DFT results

1. methyl-functionalized amorphous SiO₂ (model of SiOCH) with 2.8 Si-CH₃/nm² and 1.4 OH/nm², tricarbonyl(trimethylenemethane)ruthenium adsorbed, 1.45 nm² surface unit cell, gas-phase pressure of 10 Pa: transition-state theory on optB88-vdW//r2SCAN+rVV10 (remark: not checked against measurements; one patch of a glass that a learned potential made; the slab may have a lower form) log10 of the equilibrium fractional coverage by the intact molecule, ignoring reactions (250 °C) -6.8